Computed values

[DFT (LDA)] orthorhombic AgCu3Ni2Sn2 (space group Amm2), +1.5% equibiaxial strain in (010): density of states within about 0.2 eV of the Fermi level = 0.467 states/eV per atom
[DFT-PBE] trigonal HfMnNi6Ti4 (space group P-3m1): energy of formation = -0.28 eV per atom
[PBE+D3(BJ)] monoclinic Br4CuGa (space group P2/m): mean distance from the Br site to its 3 nearest neighbours = 2.613 Å
[PBE+D3(BJ)] trigonal S3SnTeZr (space group P3m1), -1% equibiaxial strain in (0001): strain normal to the (0001) plane = 0.750 %
[DFT-PBE] monoclinic B8FeMn (space group C2/m), at the lattice parameters of MoFeB8: mean distance to the nearest neighbour = 1.835 Å, mean distance from the Mn site to its 12 nearest neighbours = 2.206 Å
[DFT-PBE] LaOH (space group Fddd), at 3 GPa: volume = 17.0 Å³ per atom
[DFT-PBEsol] TiVPbS6, sheet, on the lattice of TiVSnS6: work function = 5.81 eV
[HSE06@PBE] orthorhombic AsGa3PSb (space group Imm2), (001) plane strained biaxially by +1%, remaining dimensions unchanged: calculated band gap = 0.90 eV
[DFT-PBEsol] tetragonal CuLiSb6Zr4 (space group I-42m), -1% strain applied along the [110] axis: lattice constant a = 5.519 Å, lattice constant c = 17.11 Å, density = 7.432 g/cm³, mean distance to the nearest neighbour = 2.857 Å, shortest distance from Li to its first shell of neighbours = 2.760 Å, longest distance from Li to its first shell of neighbours = 3.056 Å
[DFT-PBEsol] trigonal Al2Cu9Ni (space group P-3m1), at p = 2.5 GPa: lattice constant a = 4.027 Å, lattice constant c = 9.848 Å, density = 8.219 g/cm³, mean distance to the nearest neighbour = 2.438 Å
[DFT (LDA)] rhombohedral Al3Ti2 (space group R-3m) (remark: doubtful): density of states within about 0.2 eV of the Fermi level = 0.757 states/eV per atom
[RPBE] GeBiSbSe4 (space group I-4m2): volume = 29.2 Å³ per atom